First-principles data

Formula  Space group  Functional  Result  lab value
BaIn4Te7  No. 31  r²SCAN+rVV10, without spin-orbit coupling, at 300 K  density-of-states mass of the electrons 0.78 mₑ; density-of-states mass of the holes 1.57 mₑ  -
NbSiO4  I41/amd  a calculation of effective masses (r²SCAN on HSE06's structure, without spin-orbit coupling)  density-of-states mass of the electrons 5.43 mₑ; density-of-states mass of the holes 1.70 mₑ; mean hole mass 1.65 mₑ; electrons' least distance to the next band, among the states near their edge 0.00 eV; electron mass in the lightest direction 1.83 mₑ; electron mass in the heaviest direction 4.37 mₑ  -
Sr5Sb2O2  No. 46  r²SCAN+rVV10  density-of-states mass of the electrons 0.71 mₑ; density-of-states mass of the holes 1.10 mₑ; electrons' least distance to the next band, among the states near their edge 0.00 eV; electron mass in the lightest direction 0.38 mₑ; electron mass in the heaviest direction 0.50 mₑ; distance from the electrons' edge to the other spin's 0.00 eV  -
Y2MoTe3O12  No. 62  r²SCAN+rVV10  density-of-states mass of the electrons 3.52 mₑ; density-of-states mass of the holes 3.66 mₑ; electrons' least distance to the next band, among the states near their edge 0.00 eV; electron mass in the lightest direction 0.99 mₑ; electron mass in the heaviest direction 44.16 mₑ; distance from the electrons' edge to the other spin's 0.00 eV  -
CaSc2O4  Pnma  r²SCAN+rVV10  density-of-states mass of the electrons 1.11 mₑ; density-of-states mass of the holes 2.73 mₑ; electrons' least distance to the next band, among the states near their edge 0.21 eV; electron mass in the lightest direction 0.64 mₑ; electron mass in the heaviest direction 1.94 mₑ; distance from the electrons' edge to the other spin's 0.00 eV  -
Mg2SnGeP4  No. 82  a calculation of effective masses (r²SCAN on HSE06's structure, without spin-orbit coupling)  density-of-states mass of the electrons 1.54 mₑ; density-of-states mass of the holes 0.73 mₑ; mean hole mass 0.62 mₑ; electrons' least distance to the next band, among the states near their edge 0.08 eV; electron mass in the lightest direction 0.46 mₑ; electron mass in the heaviest direction 0.65 mₑ  -
cassiterite (stannic oxide)  -  r²SCAN+rVV10  density-of-states mass of the electrons 0.22 mₑ; density-of-states mass of the holes 1.49 mₑ; electrons' least distance to the next band, among the states near their edge 4.88 eV; electron mass in the lightest direction 0.20 mₑ; electron mass in the heaviest direction 0.24 mₑ; distance from the electrons' edge to the other spin's 0.00 eV  electron mass = 0.3 m_e (density-of-states)
LiCl  P63mc  a calculation of effective masses (r²SCAN on HSE06's structure, without spin-orbit coupling)  density-of-states mass of the electrons 0.53 mₑ; density-of-states mass of the holes 2.84 mₑ; mean hole mass 2.30 mₑ; electrons' least distance to the next band, among the states near their edge 2.15 eV; electron mass in the lightest direction 0.53 mₑ; electron mass in the heaviest direction 0.54 mₑ  -
tristrontium tungstate (Sr3WO6)  No. 14  a calculation of effective masses (r²SCAN on HSE06's structure, without spin-orbit coupling)  density-of-states mass of the electrons 1.12 mₑ; density-of-states mass of the holes 12.32 mₑ; mean hole mass 5.38 mₑ; electrons' least distance to the next band, among the states near their edge 0.00 eV; electron mass in the lightest direction 0.82 mₑ; electron mass in the heaviest direction 1.80 mₑ  -
monoclinic lutetia  No. 12  DFT-r2SCAN  density-of-states mass of the electrons 1.02 mₑ; density-of-states mass of the holes 4.78 mₑ; electrons' least distance to the next band, among the states near their edge 0.59 eV; electron mass in the lightest direction 0.83 mₑ; electron mass in the heaviest direction 1.57 mₑ; distance from the electrons' edge to the other spin's 0.00 eV  -
InAlTe3  Cc  a calculation of effective masses (r²SCAN on HSE06's structure, without spin-orbit coupling)  density-of-states mass of the electrons 0.48 mₑ; density-of-states mass of the holes 4.50 mₑ; mean hole mass 1.16 mₑ; electrons' least distance to the next band, among the states near their edge 0.41 eV; electron mass in the lightest direction 0.20 mₑ; electron mass in the heaviest direction 0.45 mₑ  -
strontium orthostannate (Sr2SnO4)  No. 138  DFT-r2SCAN  density-of-states mass of the electrons 0.40 mₑ; density-of-states mass of the holes 5.39 mₑ; electrons' least distance to the next band, among the states near their edge 0.54 eV; electron mass in the lightest direction 0.37 mₑ; electron mass in the heaviest direction 0.51 mₑ; distance from the electrons' edge to the other spin's 0.00 eV  -
Mg2Ge2As3P  C2  DFT-r2SCAN  density-of-states mass of the electrons 0.21 mₑ; density-of-states mass of the holes 0.41 mₑ; electrons' least distance to the next band, among the states near their edge 0.05 eV; electron mass in the lightest direction 0.20 mₑ; electron mass in the heaviest direction 0.23 mₑ; distance from the electrons' edge to the other spin's 0.00 eV  -
In2SnTe  No. 122  r²SCAN, without spin-orbit coupling, at 300 K  density-of-states mass of the electrons 0.02 mₑ; density-of-states mass of the holes 1.05 mₑ  -
InAlO3  No. 194  DFT-r2SCAN  density-of-states mass of the electrons 0.30 mₑ; density-of-states mass of the holes 6.23 mₑ; electrons' least distance to the next band, among the states near their edge 1.45 eV; electron mass in the lightest direction 0.30 mₑ; electron mass in the heaviest direction 0.31 mₑ; distance from the electrons' edge to the other spin's 0.00 eV  -
MoAs14O24  No. 1  a calculation of effective masses (r²SCAN on HSE06's structure, without spin-orbit coupling)  density-of-states mass of the electrons 9.16 mₑ; density-of-states mass of the holes 18.69 mₑ; electrons' least distance to the next band, among the states near their edge 0.16 eV; electron mass in the lightest direction 20.93 mₑ; distance from the electrons' edge to the other spin's 0.00 eV; electrons' distance to the next band at their edge 0.26 eV  -
cubic rubidium hexafluorogermanate  -  a calculation of effective masses (r²SCAN on HSE06's structure, without spin-orbit coupling)  density-of-states mass of the electrons 0.61 mₑ; density-of-states mass of the holes 35.33 mₑ; mean hole mass 19.78 mₑ; electrons' least distance to the next band, among the states near their edge 3.34 eV; electron mass in the lightest direction 0.62 mₑ; electron mass in the heaviest direction 0.62 mₑ  -
RbTlGeS3  C2/m  r²SCAN+rVV10  density-of-states mass of the electrons 1.67 mₑ; density-of-states mass of the holes 2.65 mₑ; electrons' least distance to the next band, among the states near their edge 0.91 eV; electron mass in the lightest direction 0.79 mₑ; electron mass in the heaviest direction 2.44 mₑ; distance from the electrons' edge to the other spin's 0.00 eV  -
Bi2MgO5  Pbca  DFT-r2SCAN  density-of-states mass of the electrons 0.45 mₑ; density-of-states mass of the holes 7.70 mₑ; electrons' least distance to the next band, among the states near their edge 0.27 eV; electron mass in the lightest direction 0.43 mₑ; electron mass in the heaviest direction 0.51 mₑ; distance from the electrons' edge to the other spin's 0.00 eV  -
Ca7W4O19  C2/m  a calculation of effective masses (r²SCAN on HSE06's structure, without spin-orbit coupling)  density-of-states mass of the electrons 2.40 mₑ; density-of-states mass of the holes 6.15 mₑ; mean hole mass 6.74 mₑ; electrons' least distance to the next band, among the states near their edge 0.03 eV; electron mass in the lightest direction 0.49 mₑ; electron mass in the heaviest direction 9.96 mₑ  -
lutetium arsenate (LuAsO4)  No. 141  a calculation of effective masses (r²SCAN on HSE06's structure, without spin-orbit coupling)  density-of-states mass of the electrons 0.43 mₑ; density-of-states mass of the holes 8.48 mₑ; mean hole mass 3.40 mₑ; electrons' least distance to the next band, among the states near their edge 2.08 eV; electron mass in the lightest direction 0.40 mₑ; electron mass in the heaviest direction 0.46 mₑ  -
α-Sr3(PO4)2  R-3m  a calculation of effective masses (r²SCAN on HSE06's structure, without spin-orbit coupling)  density-of-states mass of the electrons 0.47 mₑ; density-of-states mass of the holes 5.51 mₑ; mean hole mass 3.04 mₑ; electrons' least distance to the next band, among the states near their edge 0.42 eV; electron mass in the lightest direction 0.45 mₑ; electron mass in the heaviest direction 0.54 mₑ  -
MgZrI6  No. 163  r²SCAN+rVV10  density-of-states mass of the electrons 6.08 mₑ; density-of-states mass of the holes 2.24 mₑ; electrons' least distance to the next band, among the states near their edge 0.00 eV; electron mass in the lightest direction 1.64 mₑ; electron mass in the heaviest direction 9.91 mₑ; distance from the electrons' edge to the other spin's 0.00 eV  -
ScGaO3  No. 12  r²SCAN, without spin-orbit coupling, at 300 K  density-of-states mass of the electrons 0.48 mₑ; density-of-states mass of the holes 5.66 mₑ  -